DFT results

| compound | system | theory | remark | energy of removal at the most favourable site found, using surface ligands where any are needed [eV] |
|---|---|---|---|---|
| rearranged form of fluorinated monoclinic ZrO2(-111), with F, after adsorbing 1.5 HF per nm² | removal of one surface atom as H2O(g), 1.33 nm² cell | RPBE//r2SCAN+rVV10 | not checked against measurements; an upper bound | 0.87 |
| OH-terminated a-InGaZnO₄ with 6.9 HF/nm² adsorbed (rearranged structure) | removal of one surface atom as ZnF2(g), surface area of 1.16 nm² per cell | HSE06//r2SCAN+rVV10 | not checked against measurements; a rebuilt layer, which a real surface needn't reach; an upper bound; one patch of a glass that a learned potential made | 2.51 |
| N-adsorbed Ge(100) (θ = 3.1 N/nm², clean starting surface: p(2×2), buckled dimers) | removal of one surface atom as Ge(g), surface area of 1.28 nm² per cell | rev-vdW-DF2//r2SCAN+rVV10 | not checked against measurements; a rebuilt layer, which a real surface needn't reach; an upper bound | 4.56 |
| rearranged bare (010) surface of β-Ga₂O₃ after chlorine replaces 7.3 oxygen atoms per square nanometer in a ratio of 2 Cl to one O | removal of one surface atom as GaCl3(g), surface area of 1.37 nm² per cell | HSE06//r2SCAN+rVV10 | not checked against measurements; a rebuilt layer, which a real surface needn't reach; an upper bound | 0.61 |
| H-adsorbed wurtzite ZnO(10-10) (1.5 atoms/nm², initially bare) | removal of one surface atom as H2O(g), surface area of 1.34 nm² per cell | r2SCAN+rVV10 | not checked against measurements; an upper bound | 1.28 |
| rearranged form of bare C54-TiSi2(001), after adsorbing 0.6 H per nm² | removal of one surface atom as Ti(g), 1.57 nm² cell | r2SCAN+rVV10 | not checked against measurements; an upper bound | 6.91 |
| H-adsorbed Si(100) (θ = 6.8 H/nm², clean starting surface: p(2×2), buckled dimers) | removal of one surface atom as SiH4(g), surface area of 1.18 nm² per cell | RPBE//r2SCAN+rVV10 | not checked against measurements; an upper bound | 4.86 |
| Si0.5Ge0.5(100)-(2×1), with one H on each dimer atom, after adsorbing 2.4 HCl per nm² | removal of one surface atom as SiCl3(g), 1.23 nm² cell | HSE06//r2SCAN+rVV10 | not checked against measurements; a rebuilt layer, which a real surface needn't reach; an upper bound; one random arrangement of the alloy | 2.67 |
| fluorinated In₂O₃(111) (bixbyite), 3.4 bridging F per nm², after replacing each of 1.1 O per nm² with 2 F | removal of one surface atom as InF3(g), surface area of 1.78 nm² per cell | RPBE//r2SCAN+rVV10 | not checked against measurements; an upper bound | 3.34 |
| rearranged form of bare monoclinic HfO2(001), after replacing 2.8 O per nm² by 2 Cl each | removal of one surface atom as HfCl4(g), 1.05 nm² cell | r2SCAN+rVV10 | not checked against measurements; a rebuilt layer, which a real surface needn't reach; an upper bound | 5.00 |
| Rh(100) surface carrying 10.5 adsorbed oxygen atoms per nm², with no termination before adsorption | removal of one surface atom as Rh(g), surface area of 1.15 nm² per cell | r2SCAN+rVV10 | not checked against measurements; a rebuilt layer, which a real surface needn't reach; an upper bound; r2SCAN+rVV10's magnetism here may be an artefact | 7.43 |
| Al(111) surface carrying 3.6 adsorbed iodine atoms per nm², with no termination before adsorption | removal of one surface atom as Al(g), surface area of 0.83 nm² per cell | rev-vdW-DF2//r2SCAN+rVV10 | not checked against measurements; an upper bound | 3.56 |
| O-adsorbed TiN(100) (θ = 8.4 O/nm², initially adsorbate-free surface) | removal of one surface atom as Ti(g), surface area of 0.71 nm² per cell | rev-vdW-DF2//r2SCAN+rVV10 | not checked against measurements; a rebuilt layer, which a real surface needn't reach; an upper bound; the slab may be too thin | 10.82 |
| initially bare anatase TiO2(101), after adsorbing 1.7 HCl per nm² | removal of one surface atom as H2O(g), 1.16 nm² cell | HSE06//r2SCAN+rVV10 | not checked against measurements; an upper bound | 1.90 |
| Mo(100) surface carrying 10.1 adsorbed chlorine atoms per nm², with no termination before adsorption | removal of one surface atom as Mo(g), surface area of 0.79 nm² per cell | RPBE//r2SCAN+rVV10 | not checked against measurements; an upper bound; r2SCAN+rVV10's magnetism here may be an artefact | 6.28 |
| initially clean α-Al₂O₃(0001) surface after adsorption of 10.2 HBr molecules per nm² | removal of one surface atom as H2O(g), surface area of 1.37 nm² per cell | rev-vdW-DF2//r2SCAN+rVV10 | not checked against measurements; a rebuilt layer, which a real surface needn't reach; an upper bound | 0.81 |
| initially bare W(110), after adsorbing 28.3 H per nm² | removal of one surface atom as WH(g), 0.85 nm² cell | RPBE//r2SCAN+rVV10 | not checked against measurements; an upper bound | 6.83 |
| Ru(0001), with a quarter layer of O in hcp hollows (2×2), after adsorbing 7.9 Cl per nm² | removal of one surface atom as RuOCl4(g), 1.01 nm² cell | rev-vdW-DF2//r2SCAN+rVV10 | not checked against measurements; an upper bound | 7.47 |
| OH-terminated MgO(111) (initial bridging hydroxyl density 13.1 nm⁻²) with HF adsorbed at a coverage of 1.1 nm⁻² | removal of one surface atom as H2O(g), surface area of 0.92 nm² per cell | HSE06//r2SCAN+rVV10 | not checked against measurements; a rebuilt layer, which a real surface needn't reach; an upper bound | 0.45 |
| (010) face of orthorhombic NiSi (Pnma, b shortest), initially bare, with fluorine adsorbed at an areal density of 14.2 atoms nm⁻² | removal of one surface atom as SiF4(g), surface area of 1.13 nm² per cell | rev-vdW-DF2//r2SCAN+rVV10 | not checked against measurements; a rebuilt layer, which a real surface needn't reach; an upper bound; the starting surface has a lower form | 0.86 |
| Cu(111) surface carrying 4.6 adsorbed fluorine atoms per nm², with no termination before adsorption | removal of one surface atom as Cu(g), surface area of 0.66 nm² per cell | r2SCAN+rVV10 | not checked against measurements; an upper bound | 4.61 |
| 4H-SiC(0001), with one OH on each top Si atom | removal of one surface atom as Si(g), surface area of 0.98 nm² per cell | rev-vdW-DF2//r2SCAN+rVV10 | not checked against measurements; an upper bound; on the hexagonally stacked one of this polytype's two terraces | 11.40 |
| amorphous Si₃N₄ with NH₂ and NH (rearranged, 6.9 HF adsorbed per nm²) | removal of one surface atom as SiF4(g), surface area of 1.16 nm² per cell | RPBE//r2SCAN+rVV10 | not checked against measurements; a rebuilt layer, which a real surface needn't reach; an upper bound; one patch of a glass that a learned potential made | 3.46 |
| initially unpassivated, dimerized diamond (100) in the symmetric (2×1) structure, after adsorbing 11.9 fluorine atoms per nm² | removal of one surface atom as CF2(g), surface area of 1.01 nm² per cell | RPBE//r2SCAN+rVV10 | not checked against measurements; an upper bound; r2SCAN+rVV10's magnetism here may be an artefact | 6.28 |